Within LC-ωPBE-D3(BJ)/SMD//B3LYP-D4, NH₃-promoted Si–N hydrolysis of the silicon nitride model cluster Si(NH₂)₃-NHSiH₃ in water (extra explicit waters: 3, etchant: 1 M, mechanism: associative) (remark: this method missed its lab check; the change with temperature is unreliable; ωB97M-V's Si-N barriers are far below those from measured etch rates) is found to have a log10 of the Eyring rate per bond in s⁻¹ (80 °C, 1 mol/L of etchant) of 1.2.